## Zn4SeS3 in No. 215, Cu(Zn), chemically ordered alloy, growth conditions giving the lowest formation energy, Δμ(Cu) = -0.15 eV, Δμ(Zn) = -1.44 eV with respect to elemental Cu and Zn
r2SCAN with HSE06 band edges results
remark: not checked against measurements
defect formation energy ΔHD,q (q = 0, EF = EV): 0.68 eV
defect formation energy ΔHD,q (q = -1, EF = EV): 1.72 eV

## Al7InN8 in No. 8, Si(i), ordered structure, atoms exchanged with the bulk elements
DFT-HSE06 results
remark: a lower state may be missing; not checked against measurements
defect formation energy ΔHD,q (q = +2, EF = EV): 1.14 eV
defect formation energy ΔHD,q (q = 0, EF = EV): 7.75 eV

## In4AsP3 in P-43m, interstitial Pd, an ordered alloy, in the growth that favours it most, with chemical potentials relative to the elements of -0.83 eV for Pd
r2SCAN+rVV10 with HSE06 band edges results
remark: a lower state may be missing; the defect may not keep this charge in a larger cell; not checked against measurements
defect formation energy ΔHD,q (q = +2, EF = EV): 1.68 eV

## Zn3MgSe4 in No. 215, Na(Mg), ordered structure, atoms exchanged with the bulk elements
DFT-HSE06 results
remark: not converged with the cell's size; a lower state may be missing; not checked against measurements
defect formation energy ΔHD,q (q = 0, EF = EV): 2.71 eV

## tetragonal hafnium oxide, Mg(Hf), atoms exchanged with reservoirs of the pure elements
DFT-HSE06 results
remark: a hybrid suits this metal reservoir poorly; not checked against measurements
defect formation energy ΔHD,q (q = +2, EF = EV): 3.53 eV

## AlGaSb2 in No. 115, Fe(i), ordered phase of the alloy, optimal growth conditions for incorporation, Fe chemical potential -0.1 eV relative to its elemental reference
r2SCAN+rVV10 with HSE06 band edges results
remark: a lower state may be missing; not checked against measurements
defect formation energy ΔHD,q (q = +2, EF = EV): 1.81 eV
defect formation energy ΔHD,q (q = +1, EF = EV): 1.57 eV
defect formation energy ΔHD,q (q = 0, EF = EV): 2.38 eV
defect formation energy ΔHD,q (q = -2, EF = EV): 5.52 eV
defect formation energy with EF halfway between the VBM and CBM: 2.11 eV

## 3R-molybdenum disulfide, Sc(Mo), optimal growth conditions for doping, Sc at -5.54 eV and Mo at -2.97 eV on a chemical-potential scale where the pure elements are 0
r2SCAN+rVV10 with HSE06 band edges results
remark: an unsure finite-size correction; not checked against measurements
defect formation energy ΔHD,q (q = -3, EF = EV): 5.21 eV

## Pb2ZrTiO6 (PZT 50/50) in No. 160, Sc(Pb), Wyckoff site 3a, coordination number 9 with O ligands, mean distance 2.77 Å, optimal growth conditions for this dopant, elemental-referenced chemical potentials -5.92 eV (Sc) and 0 eV (Pb)
r2SCAN with HSE06 band edges results
remark: not checked against measurements
defect formation energy ΔHD,q (q = +1, EF = EV): -0.57 eV
defect formation energy with EF halfway between the VBM and CBM: 1.37 eV